DFT results

tetragonal RuNb7 in I4/mmm
functional: PET-OMat-S (machine-learned potential)
bulk modulus B0: 189 GPa

cubic AuFe4Tb in F-43m
functional: PET-OMat-S (machine-learned potential)
bulk modulus B0: 117 GPa

rhombohedral Zn5Cd2Te7 in R3m
functional: bond-order (force field)
remark: without LO-TO splitting
maximum zone-center phonon frequency (no LO-TO splitting): 233 cm^-1

tetragonal Ni12PtSn3 in P4/mmm
functional: DFT-PBEsol
net spin moment: 0.07 μB/atom

hcp Kr in P63/mmc, pressure: 1.5 GPa
functional: r2SCAN+D3(BJ)
volume per atom: 37.2 Å³ per atom

hexagonal SnAgSr in P-62m
functional: DFT-PBEsol
mean density of states in a window of roughly ±0.2 eV centred on EF: 0.428 states/eV per atom
Hill-averaged shear modulus GH: 27.49 GPa
Young's modulus (Voigt–Reuss–Hill average): 69.52 GPa
C11: 80.84 GPa
C12: 32.46 GPa
C13: 33.41 GPa

HfRh4In2Si in P4/mmm, -1% biaxial strain in the (001) plane
functional: rVV10
mean density of states in a window of roughly ±0.2 eV centred on EF: 0.469 states/eV per atom

monoclinic MoSnSSe3 in Pm
functional: rev-vdW-DF2
calculated band gap: 0.00 eV

BaCr2O5 in Pmmn
functional: CHGNet 0.3.0 (machine-learned potential)
remark: without LO-TO splitting
maximum zone-center phonon frequency (no LO-TO splitting): 744 cm^-1

monoclinic Cd2BaRb2S4 in C2/m, using the Cs2BaCd2S4 cell parameters
functional: DFT-HSE06
calculated band gap: 2.68 eV

orthorhombic NbTiLu2O7 in Cmcm
functional: MACE-MPA-0 (machine-learned potential)
heat of formation: -3.13 eV per atom

monoclinic As2STe2 in P2/m
functional: DFT (LDA)
volume per atom: 24.2 Å³ per atom

monoclinic GaNi6Fe5 in C2/m
functional: DFT-r2SCAN
⟨dNN⟩ (Ga site, 12-fold coordination): 2.530 Å

Cr3C2 in Pnma, at 3 GPa
functional: DFT (LDA)
mean density of states in a window of roughly ±0.4 eV centred on EF: 0.693 states/eV per atom

trigonal YGeTaO6 in P312, -2% biaxial strain parallel to (0001)
functional: DFT-r2SCAN
remark: doubtful
orientationally averaged effective hole mass (harmonic average): 2.119 m_e

monoclinic Al2Ag2S3Te in C2
functional: GW (G₀W₀@HSE06)
calculated Eg (direct): 3.042 eV

orthorhombic InAuCu7 in Imm2
functional: MACE-MPA-0 (machine-learned potential)
heat of formation: 0.00 eV per atom

MgCu2SiSSe3 in Cm, Cm order with 67% unlike pairs
functional: TASK
calculated band gap: 2.29 eV

tetragonal WMg3N4 in I-42m
functional: DFT-HSE06
calculated Eg (direct): 4.388 eV

CaLa2Ag6 in P6/mmm, -1.6% uniaxial strain along [11-20]
functional: PET-OMat-S (machine-learned potential)
strain energy Es: 0.901 meV per atom
uniaxial stress (tension positive): -0.686 GPa

cubic Co2V in Fd-3m
functional: DFT-PBEsol
bulk modulus B0: 262 GPa

cubic RuTa15 in Pm-3m, pressure: 5 GPa
functional: DFT-PBEsol
mean density of states in a window of roughly ±0.4 eV centred on EF: 1.121 states/eV per atom

KGaBiH in P3m1
functional: DFT-PBEsol
heat of formation: -0.25 eV per atom

rhombohedral CuBa2O2F in R-3m
functional: SevenNet-0 (machine-learned potential)
lowest zone-center optical phonon frequency (negative if imaginary): 42.17 cm^-1